First-principles data

## wurtzite GaN [P63mc], Sc on Ga's site next to a vacancy of N, charge -1, spin 1, about Cs symmetry, nucleus: Ga with 4 N at 1.92 to 1.95 Å, 5.42 Å from the atom with the most spin, mean of 2 alike
HSE06 results
remark: the ground state is unsure; the isotropic part lacks core polarization
isotropic hyperfine parameter a(⁶⁹Ga): 36.2 MHz
⁶⁹Ga anisotropic hyperfine parameter b (A∥ = a + 2b): 1.97 MHz

## beta-Ga2O3 [C2/m], Al on Ga's site next to Zn on Ga's site, charge 0, spin 1/2, on the Ga site with 4 O at a mean 1.84 Å and the Ga site with 6 O at a mean 2.00 Å, about C1 symmetry, nucleus: Ga with 4 O at 1.83 to 1.86 Å, 3.22 Å from the atom with the most spin
DD-PBE0 on HSE06 geometries results
remark: the isotropic part lacks core polarization
isotropic hyperfine parameter a(⁶⁹Ga): -21.7 MHz
⁶⁹Ga anisotropic hyperfine parameter b (A∥ = a + 2b): 0.59 MHz